Within r2SCAN, Ca2Cu4Zn3Al (P-4m2, no. 115) is found to have an imaginary dielectric function ε2 (interband only) at 0.5 eV of 101, an imaginary dielectric function ε2 (interband only) at 0.75 eV of 65, an imaginary dielectric function ε2 (interband only) at 1 eV of 37, an imaginary dielectric function ε2 (interband only) at 1.25 eV of 28, an imaginary dielectric function ε2 (interband only) at 1.5 eV of 18 and an imaginary dielectric function ε2 (interband only) at 2 eV of 7.8.

Ba2Cu(PO4)2 (C2/m, no. 12) was studied in r2SCAN+U, where its largest spin magnetic moment in an atom-centered sphere equals 0.72 μ_B.

ZrTi2PtN (P4/mmm, no. 123) was studied in r2SCAN, where its imaginary dielectric function ε2 (interband only) at 3 eV equals 12 and its imaginary dielectric function ε2 (interband only) at 5 eV equals 8.2.

Within r2SCAN, CoFeRhS4 (P4122, no. 91) is found to have a mean net atomic charge of Co from Bader analysis of 0.87 e, a mean net atomic charge of Fe from Bader analysis of 1.31 e, a mean net atomic charge of Rh from Bader analysis of 0.62 e and a mean net atomic charge of S from Bader analysis of -0.70 e.

Within r2SCAN, SrGaGeH (P3m1) is found to have a main component Vzz of the EFG tensor at Sr of 3.17 ×10²¹ V/m², a ηQ(Sr) of 0.00, a Sr quadrupolar coupling magnitude of 23.4 MHz, a highest nuclear quadrupole resonance frequency of strontium of 3.90 MHz, a main component Vzz of the EFG tensor at Ga of 4.67 ×10²¹ V/m² and a ηQ(Ga) of 0.00.

Within r2SCAN+rVV10, Sr2AgAuBi2 (P-6m2, no. 187) is found to have an intensity reflection coefficient at 450 nm of 55 %, an intensity reflection coefficient at 550 nm of 56 %, an intensity reflection coefficient at 633 nm of 53 % and an intensity reflection coefficient at 650 nm of 51 %.

Within r2SCAN, Sc4MgRh5 (P4/mmm, no. 123) is found to have a bulk modulus B of 144 GPa.

Within r2SCAN+rVV10, Cs5BrCl4 (I4/m, no. 87) is found to have a ∂Eg/∂p of 136 meV/GPa, a theoretical band gap volume deformation potential of -2.13 eV, a theoretical aV (lowest direct gap) of -2.14 eV and a B of 15.6 GPa.

GeBr2F10 (P21/c) was studied in r2SCAN+rVV10, where its average Bader volume of Ge equals 5.5 Å^3, its average Bader volume of Br equals 18.3 Å^3 and its average Bader volume of F equals 14.2 Å^3.

SrPb2(BO3)2 (P-3, no. 147) was studied in r2SCAN+rVV10, where its 6s orbital population per Pb atom (occupied states) equals 1.7, its Pb 6s-band center vs. VBM (occupied states) equals -5.50 eV, its 6p orbital population per Pb atom (occupied states) equals 1.1, its Pb 6p-band center vs. VBM (occupied states) equals -2.59 eV, its 2p orbital population per B atom (occupied states) equals 1.0 and its B 2p-band center vs. VBM (occupied states) equals -4.07 eV.

Within r2SCAN+rVV10, BaFe2Se3 (Pmc21, no. 26) is found to have a mean net atomic charge of Ba from Bader analysis of 1.52 e, a mean net atomic charge of Fe from Bader analysis of 0.75 e and a mean net atomic charge of Se from Bader analysis of -1.01 e.

Ta2Co2Rh (P4/mbm) was studied in r2SCAN, where its volume-normalized absorption cross section of a small nanosphere in water (400–700 nm) equals 9.3 μm²/μm³ and its volume-normalized absorption cross section of a small nanosphere in water (700–1350 nm) equals 4.1 μm²/μm³.